First-principles data

Formula & System & Theory & Remark & ¹⁷O C_Q [MHz] \\
\hline
amorphous InGaZnO4 & O atom (bonded to 1 In, 1 Ga and 2 Zn; 3.69 Å from the defect) at an O vacancy holding two H (charge +2; as one H on metal and a hydroxyl; the missing O was bonded to 2 In and 1 Ga; nearest metals Ga at 1.8 Å, In at 2.1 Å, In at 3.0 Å, Ga at 3.7 Å and Ga at 3.7 Å) & LAK on r2SCAN geometries & such values missed their lab check; a learned potential made the glass & -1.60 \\